DFT results

When Ba₂AlTaO₆ in P4/mmm is calculated with HSE06 hybrid DFT, the calculated largest gap near EF is 2.278 eV and the calculated electronic gap between occupied and empty levels is 2.278 eV. We ran DFT (PBE) on the (110) facet of Si-III (film thickness: 14.1 Å, termination: H) and found that its EA is 4.27 eV. When the (100) surface of GeSiO4 in P-421m (6.5 Å film) is calculated with HSE06@PBE, the calculated minimum direct band gap is 4.704 eV. When LaB₂O₄Br in P1̄ is calculated with MACE-MPA-0 (machine-learned potential), the Debye temperature from elastic wave velocities is 376.8 K. When Y9ScIn2N12 in C2/m is calculated with DFT (PBE), the enthalpy of formation is -1.39 eV atom⁻¹. We ran MACE-MPA-0 (machine-learned potential) on CdHgTe₂ in P4̄m2 and found that its maximum phonon frequency at Γ (simulation cell) is 128.1 cm⁻¹ and its ΔH_mix relative to CdTe (F4̄3m) and HgTe (F4̄3m) is 1.622 meV/atom. When AlIn₃PAs₃ in Pm is calculated with MACE-MPA-0 (machine-learned potential), the enthalpy of formation is -0.30 eV atom⁻¹. When a freestanding sheet of Hf₃S₄Se₂ is calculated with HSE06 hybrid DFT, the ionization potential is 6.33 eV.